## BaCo0.75Ni0.25O3 (space group P6_3/mmc), random-alloy phase
r²SCAN+U results
mean nearest neighbour distances (Ni–O): 1.87 Å
mean nearest neighbour distances (Co–O): 1.88 Å

## RuSi0.233Zr0.767 (space group Pm-3m), random alloy
r2SCAN results
mean nearest neighbour distances (Ru–Si): 2.70 Å
mean nearest neighbour distances (Ru–Zr): 2.78 Å